Calculated properties

Zn2TeSe in P3m1 by r2SCAN+rVV10 and r2SCAN => strongest infrared line wavenumber 194 cm-1, intensity of the strongest infrared line 240 km/mol, combined IR intensity of all vibrational modes 608 km/mol, highest polar longitudinal optical phonon frequency 239 cm-1
AlVO4 in I-4 by r²SCAN => strongest infrared line wavenumber 906 cm-1, intensity of the strongest infrared line 3670 km/mol, combined IR intensity of all vibrational modes 6674 km/mol, highest polar longitudinal optical phonon frequency 1075 cm-1